Simulation summary

Ag1 Cl5 V1 in #15 by HSE06 hybrid DFT -> calculated smallest direct gap 1.68 eV
Y2CoPdGe4 in Amm2 by r2SCAN meta-GGA -> Ge 4s electron count per atom (filled states) 1.4, band center ε_4s − EF of occupied Ge states -9.16 eV, Ge 4p electron count per atom (filled states) 2.9, band center ε_4p − EF of occupied Ge states -3.51 eV
S3 Sb1 Sr1 in #62 by r2SCAN meta-GGA -> DOS at EF 0.25 per eV per atom
Al3 Ir2 Ni1 Ti1 Zr2 in #38 by r2SCAN meta-GGA -> mean ε2 over 800–2500 nm (interband only, no Drude term) 38
La1 Nb1 Sn1 in #129 by r2SCAN meta-GGA -> unscreened plasma frequency 3.05 eV, Fermi-surface rms average of vF 4.74 ×10⁵ m/s, ρλ 27.3 ×10⁻¹⁶ Ω m², min. plasma freq. 1.59 eV, maximum Drude plasma frequency 3.56 eV, ρλ along the most favorable axis 20.5 ×10⁻¹⁶ Ω m²
F9 Fr3 Hg2 Rb1 in #164 by r2SCAN meta-GGA -> formation energy per atom -2.26 eV/atom
Hf1 Mg1 N2 in #141 by r2SCAN meta-GGA -> elastic constant C11 444 GPa, elastic constant C12 132 GPa, elastic constant C13 117 GPa, elastic constant C33 281 GPa, elastic constant C44 177 GPa, elastic constant C66 188 GPa
Cu5 O13 P3 in #11 by r2SCAN meta-GGA -> mean Bader charge on copper atoms 1.31 e, mean Bader charge on phosphorus atoms 3.87 e, mean Bader charge on oxygen atoms -1.40 e
ScTaS4 in C2/m by r2SCAN+rVV10 -> mean Bader charge on scandium atoms 1.84 e, mean Bader charge on tantalum atoms 2.23 e, mean Bader charge on sulfur atoms -1.02 e
Al1 H4 I4 N1 in #88 by r2SCAN+rVV10 -> H NQCC (absolute value) 0.208 MHz, highest nuclear quadrupole resonance frequency of hydrogen 0.156 MHz, electric field gradient Vzz at Al 0.199 ×10²¹ V/m², Al quadrupolar asymmetry parameter ηQ 0.00, Al NQCC (absolute value) 0.706 MHz, highest nuclear quadrupole resonance frequency of aluminum 0.212 MHz
ZrTa4Mo5 in P4/mmm by r2SCAN meta-GGA -> R(450 nm) 48 %, R(550 nm) 51 %, R(633 nm) 54 %, R(650 nm) 56 %
Co1 F8 Ga1 Li2 in #65 by r2SCAN+U -> conduction-band density-of-states effective mass 26 m0, effective density of states at the conduction band edge at 300 K 3.4e+21 cm⁻³, energy offset of the next same-spin conduction band 0.19 eV, hole mass 15 m0, valence band DOS mass 17 m0, effective valence band density of states (300 K) 1.8e+21 cm⁻³
Au2 P2 Pb1 in #63 by HSE06 hybrid DFT -> calculated band gap including spin-orbit coupling 0.00 eV
Ca3 Ga4 Pt2 in #12 by r2SCAN meta-GGA -> R(450 nm) 54 %, R(550 nm) 54 %, R(633 nm) 54 %, R(650 nm) 55 %
Ag1 Ni1 Ti1 in #107 by r2SCAN meta-GGA -> resistivity × MFP, worst axis 29.3 ×10⁻¹⁶ Ω m²
Cs2 S5 Th2 in #64 by r2SCAN+rVV10 -> volume per atom 29.0 Å³/atom